formula; space group; functional; field gradient Vzz (Cu) [×10²¹ V/m²]; field gradient's asymmetry (Cu); quadrupole coupling size (Cu) [MHz]; highest NQR line (Cu) [MHz]; field gradient Vzz (Mg) [×10²¹ V/m²]; field gradient's asymmetry (Mg)
CuMg₂Se₃; P6₃/mcm; r²SCAN; 1.99; 0.00; 10.6; 5.29; -0.46; 0.00